Computed values

formula & symmetry & system & functional & remark & result \\
\hline
beryllium telluride (BeTe) & #216 & cleavage fracture on (111) planes, cut between atomic planes 2.45 Å apart, with Be outermost on one side and Te on the other & r²SCAN & - & surface broken bond density Db 7.2 per nm²; longitudinal stiffness coefficient C_nnnn along the plane normal n 129 GPa \\
platinum silicide (PtSi) & #62 & cleavage fracture on (101) planes, MnP-type structure, axes b < a < c, cut between atomic planes 0.78 Å apart, with Si outermost on both sides & r²SCAN & in r2SCAN the structure is unstable, or nearly so, even before it's strained & surface broken bond density Db 40.6 per nm² \\